DFT results

With DFT-PBEsol, we obtain for a (11-20)-oriented surface of palladium aluminum silicide (PdAl4Si) (space group R-3m) (8.5 Å thick layer) (remark: doubtful) a density of states within about 0.2 eV of the Fermi energy of 0.376 states/eV per atom.
Calculations on HfZrAg intermetallic (space group P4/nmm) with DFT-PBEsol yield a density of states within about 0.2 eV of the Fermi energy of 0.917 states/eV per atom, a G_VRH of 43.57 GPa, a VRH-averaged elastic modulus E of 115.4 GPa, an elastic tensor component C11 of 164.5 GPa, an elastic tensor component C12 of 64.88 GPa and an elastic tensor component C13 of 94.70 GPa.
Calculations on a (010)-oriented surface of Al2CuMgPd2Y3 (space group Amm2) (18.5 Å thick layer) with DFT-PBEsol yield a density of states within about 0.2 eV of the Fermi energy of 0.679 states/eV per atom.
Calculations on a (001)-oriented surface of MoAl2 intermetallic (space group Cmcm) (7.3 Å thick layer) with r²SCAN+D3(BJ) yield a density of states within about 0.2 eV of the Fermi energy of 0.694 states/eV per atom.
Calculations on Nb5VW4 (space group P4/mmm) with DFT-PBEsol yield a density of states within about 0.2 eV of the Fermi energy of 0.840 states/eV per atom, a G_VRH of 67.74 GPa, a VRH-averaged elastic modulus E of 185.3 GPa, an elastic tensor component C11 of 378.1 GPa, an elastic tensor component C12 of 153.4 GPa and an elastic tensor component C13 of 170.1 GPa.
Calculations on a (0001)-oriented surface of VAu3 intermetallic (space group P63/mmc) (9.2 Å thick layer) with DFT-PBEsol (remark: not the ground state) yield a density of states within about 0.2 eV of the Fermi energy of 1.124 states/eV per atom, a spin polarization around the Fermi energy of 65.38 % and a maximum local spin moment of 2.365 μ_B.
Calculations on a (110)-oriented surface of ScAgCuIn intermetallic (space group F-43m) (13.8 Å thick layer) with MGGAC yield a density of states within about 0.2 eV of the Fermi energy of 0.501 states/eV per atom.
Calculations on a (001)-oriented surface of ScAu4 intermetallic (space group I4/m) (6.0 Å thick layer) with DFT-HSE06 (remark: doubtful) yield a density of states within about 0.2 eV of the Fermi energy of 0.328 states/eV per atom.
With DFT-PBEsol, we obtain for a (100)-oriented surface of Hf2Cu2Ga intermetallic (space group P4/mbm) (13.0 Å thick layer) a density of states within about 0.2 eV of the Fermi energy of 0.643 states/eV per atom.
Calculations on PtNi4Cu4 (space group I4/mmm) with DFT-PBEsol yield a density of states within about 0.2 eV of the Fermi energy of 1.106 states/eV per atom, a G_VRH of 77.89 GPa, a VRH-averaged elastic modulus E of 207.9 GPa, an elastic tensor component C11 of 335.8 GPa, an elastic tensor component C12 of 110.5 GPa and an elastic tensor component C13 of 181.3 GPa.
With DFT (LDA), we obtain for the (110) surface of Ti2WAl (space group P4/mmm) (4.6 Å film) a density of states within about 0.2 eV of the Fermi energy of 1.271 states/eV per atom.
Calculations on a (11-20)-oriented surface of vanadium gallium carbide (V2GaC) (space group R-3m) (8.7 Å thick layer) with DFT-PBEsol yield a density of states within about 0.2 eV of the Fermi energy of 0.748 states/eV per atom.
Calculations on Nb5WMn4 intermetallic (space group P4/mmm) with DFT-HSE06 yield a density of states within about 0.2 eV of the Fermi energy of 0.383 states/eV per atom.
With DFT-PBEsol, we obtain for a (11-20)-oriented surface of AsC2Hf4In (space group P-6m2) (5.0 Å thick layer) a density of states within about 0.2 eV of the Fermi energy of 0.631 states/eV per atom.
Calculations on a (010)-oriented surface of zirconium oxide (Zr2O) (space group Pnnm) (8.5 Å thick layer) with DFT-r2SCAN yield a density of states within about 0.2 eV of the Fermi energy of 1.130 states/eV per atom.
Calculations on a (110)-oriented surface of Heusler NbNi2Sn (6.5 Å thick layer) with r²SCAN+rVV10 yield a density of states within about 0.2 eV of the Fermi energy of 0.907 states/eV per atom.
Calculations on a (100)-oriented surface of lanthanum rhodium palladium phosphide (LaRhPdP2) (space group P4/nmm) (8.4 Å thick layer) with TM yield a density of states within about 0.2 eV of the Fermi energy of 0.604 states/eV per atom.
Calculations on a (111) slab of Ti3Ga intermetallic (approx. thickness 9 Å, Al instead of the outermost Ga) with DFT-r2SCAN yield a density of states within about 0.2 eV of the Fermi energy of 0.866 states/eV per atom, a spin polarization around the Fermi energy of 11.56 % and a maximum local spin moment of 0.879 μ_B.
Calculations on a (010)-oriented surface of scandium cobalt sulfide (Sc7Co2S2) (space group Imm2) (6.8 Å thick layer) with DFT-HSE06 yield a density of states within about 0.2 eV of the Fermi energy of 0.815 states/eV per atom.
Calculations on Sc4Ru3Co (space group I4/mmm) with DFT-PBEsol yield a density of states within about 0.2 eV of the Fermi energy of 0.838 states/eV per atom, a G_VRH of 61.84 GPa, a VRH-averaged elastic modulus E of 163.1 GPa, an elastic tensor component C11 of 229.1 GPa, an elastic tensor component C12 of 123.9 GPa and an elastic tensor component C13 of 96.29 GPa.
Calculations on a (001)-oriented surface of Nb2Cu intermetallic (space group P4/nmm) (9.0 Å thick layer) with N12 yield a density of states within about 0.2 eV of the Fermi energy of 1.110 states/eV per atom.
With DFT-PBEsol, we obtain for a (010)-oriented surface of Ca6FO5 (space group C2/m) (10.1 Å thick layer) a density of states within about 0.2 eV of the Fermi energy of 0.185 states/eV per atom.
With DFT-r2SCAN, we obtain for a (11-20)-oriented surface of lanthanum cobalt silicide (La2CoSi) (space group R3m) (4.0 Å thick layer) a density of states within about 0.2 eV of the Fermi energy of 0.823 states/eV per atom.
Calculations on a (110) slab of Ti4RhAg intermetallic (approx. thickness 8 Å, Ir instead of the outermost Rh) with DFT-HSE06 yield a density of states within about 0.2 eV of the Fermi energy of 0.551 states/eV per atom, a spin polarization around the Fermi energy of -4.97 % and a maximum local spin moment of 1.336 μ_B.